Calculated properties

Sc2SnSe in R-3m | PBEsol (remark: without LO-TO splitting) | highest-frequency Γ mode without LO–TO splitting: 290 1/cm